With r²SCAN, we obtain for ZrNb7 in R-3m a bulk resistivity times mean free path along the axis where the product is largest of 5.25 ×10⁻¹⁶ Ω m².

Calculations on MgPtGa in P6_3/mmc with r²SCAN yield a bulk resistivity times mean free path along the axis where the product is largest of 12.4 ×10⁻¹⁶ Ω m².

With r2SCAN+rVV10, we obtain for Y6BiAs2Te3 in C2/m a bulk resistivity times mean free path along the axis where the product is largest of 52.2 ×10⁻¹⁶ Ω m².

With r²SCAN, we obtain for Ca2RuSi2 in C2/m a bulk resistivity times mean free path along the axis where the product is largest of 39.4 ×10⁻¹⁶ Ω m².